Q: What does r²SCAN give for W impurity in niobium(III) nitride (P-6m2) (rich limits set by the pure elements or spontaneous vacancies, ignoring other compounds) (remark: not checked against measurements; this route is in doubt)?
A: The activation energy for interstitial diffusion at equilibrium under Nb-rich conditions, referenced to the most stable site is 13.28 eV and the activation energy for interstitial diffusion at equilibrium under N-rich conditions, referenced to the most stable site is 15.94 eV.

Q: What does optB86b-vdW on r²SCAN geometries give for dissolved Al in ZrB2 (P6/mmm) (rich limits set by the pure elements or spontaneous vacancies, ignoring other compounds) (remark: not checked against measurements; may not be converged with the cell's size; this route is in doubt)?
A: The activation energy for interstitial diffusion at equilibrium under Zr-rich conditions, referenced to the most stable site is 10.25 eV and the activation energy for interstitial diffusion at equilibrium under B-rich conditions, referenced to the most stable site is 11.63 eV.

Q: What does PBEsol on r²SCAN geometries give for W impurity in dititanium nitride (P4_2/mnm) (rich limits set by the pure elements or spontaneous vacancies, ignoring other compounds) (remark: not checked against measurements)?
A: The activation energy for interstitial diffusion at equilibrium under Ti-rich conditions, referenced to the most stable site is 5.47 eV and the activation energy for interstitial diffusion at equilibrium under N-rich conditions, referenced to the most stable site is 7.68 eV.

Task: estimate the RPBE on r²SCAN geometries result for dissolved Mg in CoSi2 (Fm-3m) (rich limits set by the pure elements or spontaneous vacancies, ignoring other compounds) (remark: not checked against measurements).
Answer: activation energy for interstitial diffusion at equilibrium under Co-rich conditions, referenced to the most stable site 3.03 eV and activation energy for interstitial diffusion at equilibrium under Si-rich conditions, referenced to the most stable site 2.41 eV

Q: What does RPBE on r²SCAN geometries give for Ti impurity in tantalum heminitride (P-31m) (rich limits set by the pure elements or spontaneous vacancies, ignoring other compounds) (remark: not checked against measurements; a lower, disordered structure isn't counted; this route is in doubt)?
A: The activation energy for interstitial diffusion at equilibrium under Ta-rich conditions, referenced to the most stable site is 8.59 eV and the activation energy for interstitial diffusion at equilibrium under N-rich conditions, referenced to the most stable site is 9.76 eV.

Task: estimate the r²SCAN result for dissolved Mo in TaSi2 (P6222) (rich limits set by the pure elements or spontaneous vacancies, ignoring other compounds) (remark: not checked against measurements).
Answer: activation energy for interstitial diffusion at equilibrium under Ta-rich conditions, referenced to the most stable site 6.03 eV and activation energy for interstitial diffusion at equilibrium under Si-rich conditions, referenced to the most stable site 7.41 eV

Q: What does r²SCAN give for Na impurity in nickel monosilicide (Pnma) (rich limits set by the pure elements or spontaneous vacancies, ignoring other compounds) (remark: not checked against measurements)?
A: The activation energy for interstitial diffusion at equilibrium under Ni-rich conditions, referenced to the most stable site is 4.86 eV and the activation energy for interstitial diffusion at equilibrium under Si-rich conditions, referenced to the most stable site is 3.91 eV.

Q: What does optB86b-vdW on r²SCAN geometries give for Li impurity in tungsten mononitride (Pm-3m) (rich limits set by the pure elements or spontaneous vacancies, ignoring other compounds) (remark: not checked against measurements)?
A: The activation energy for interstitial diffusion at equilibrium under W-rich conditions, referenced to the most stable site is 7.05 eV and the activation energy for interstitial diffusion at equilibrium under N-rich conditions, referenced to the most stable site is 7.05 eV.

Q: What does optB86b-vdW on r²SCAN geometries give for Ta impurity in zirconium(III) nitride (Fm-3m) (rich limits set by the pure elements or spontaneous vacancies, ignoring other compounds) (remark: not checked against measurements)?
A: The activation energy for interstitial diffusion at equilibrium under Zr-rich conditions, referenced to the most stable site is 10.42 eV and the activation energy for interstitial diffusion at equilibrium under N-rich conditions, referenced to the most stable site is 13.24 eV.

Q: What does RPBE on r²SCAN geometries give for Ru impurity in molybdenum hemicarbide (Pbcn) (rich limits set by the pure elements or spontaneous vacancies, ignoring other compounds) (remark: not checked against measurements; a lower, disordered structure isn't counted; this route is in doubt)?
A: The activation energy for interstitial diffusion at equilibrium under Mo-rich conditions, referenced to the most stable site is 5.13 eV and the activation energy for interstitial diffusion at equilibrium under C-rich conditions, referenced to the most stable site is 5.40 eV.

Task: estimate the r²SCAN result for Ru impurity in ditantalum carbide (P-3m1) (rich limits set by the pure elements or spontaneous vacancies, ignoring other compounds) (remark: not checked against measurements; a lower, disordered structure isn't counted; this route is in doubt).
Answer: activation energy for interstitial diffusion at equilibrium under Ta-rich conditions, referenced to the most stable site 7.08 eV and activation energy for interstitial diffusion at equilibrium under C-rich conditions, referenced to the most stable site 8.18 eV

Task: estimate the RPBE on r²SCAN geometries result for Sn impurity in tungsten silicide (I4/mmm) (rich limits set by the pure elements or spontaneous vacancies, ignoring other compounds) (remark: not checked against measurements; may not be converged with the cell's size; a lower, disordered structure isn't counted; this route is in doubt).
Answer: activation energy for interstitial diffusion at equilibrium under W-rich conditions, referenced to the most stable site 8.78 eV and activation energy for interstitial diffusion at equilibrium under Si-rich conditions, referenced to the most stable site 8.33 eV

Q: What does RPBE on r²SCAN geometries give for dissolved Ag in WC (P-6m2) (rich limits set by the pure elements or spontaneous vacancies, ignoring other compounds) (remark: not checked against measurements)?
A: The activation energy for interstitial diffusion at equilibrium under W-rich conditions, referenced to the most stable site is 9.40 eV and the activation energy for interstitial diffusion at equilibrium under C-rich conditions, referenced to the most stable site is 9.80 eV.

Task: estimate the RPBE on r²SCAN geometries result for Ni impurity in zirconium (P6_3/mmc) (remark: the same calculation in r2SCAN missed its lab check).
Answer: Q_int (equilibrium, from the most stable site) 0.54 eV

Q: What does optB86b-vdW on r²SCAN geometries give for Si impurity in molybdenum mononitride (Pnma) (rich limits set by the pure elements or spontaneous vacancies, ignoring other compounds) (remark: not checked against measurements; the perfect host can distort, which makes this less sure; this route is in doubt)?
A: The activation energy for interstitial diffusion at equilibrium under Mo-rich conditions, referenced to the most stable site is 6.12 eV and the activation energy for interstitial diffusion at equilibrium under N-rich conditions, referenced to the most stable site is 7.19 eV.

Task: estimate the optB86b-vdW on r²SCAN geometries result for Ru impurity in molybdenum monophosphide (P-6m2) (rich limits set by the pure elements or spontaneous vacancies, ignoring other compounds) (remark: not checked against measurements).
Answer: activation energy for interstitial diffusion at equilibrium under Mo-rich conditions, referenced to the most stable site 6.06 eV and activation energy for interstitial diffusion at equilibrium under P-rich conditions, referenced to the most stable site 7.43 eV